Within r2SCAN+rVV10, a-C (ρ = 3.464 g/cm³) (remark: a learned potential made the glass; the glass is under strong stress; this method failed its lab check; its conductivities tend to be low) is found to have a κAF(300 K) of 3.03 W/(m K) and a thermal diffusivity coefficient at room temperature of 1.57 mm²/s.
amorphous Nb55Ga45 oxide was studied in r2SCAN+rVV10 (remark: a learned potential made the glass), where its specific heat capacity in the harmonic approximation at 500 K equals 0.579 J/g·K and its specific heat capacity in the harmonic approximation at 600 K equals 0.601 J/g·K.
a-Te0.82Si0.12Se0.06 was studied in r2SCAN+rVV10 (remark: a learned potential made the glass), where its specific heat capacity in the harmonic approximation at 100 K equals 0.172 J/g·K, its specific heat capacity in the harmonic approximation at 150 K equals 0.192 J/g·K, its specific heat capacity in the harmonic approximation at 200 K equals 0.203 J/g·K, its specific heat capacity in the harmonic approximation at 250 K equals 0.208 J/g·K, its specific heat capacity in the harmonic approximation at room temperature equals 0.212 J/g·K and its specific heat capacity in the harmonic approximation at 400 K equals 0.216 J/g·K.
amorphous aluminum silicon oxynitride (Al0.54Si0.46O0.709N0.681) was studied in r2SCAN+rVV10 (remark: a learned potential made the glass), where its mean Born effective charge (BEC) on aluminum atoms equals 2.74 e, its mean Born effective charge (BEC) on nitrogen atoms equals -2.28 e, its mean Born effective charge (BEC) on oxygen atoms equals -1.95 e and its mean Born effective charge (BEC) on silicon atoms equals 3.15 e.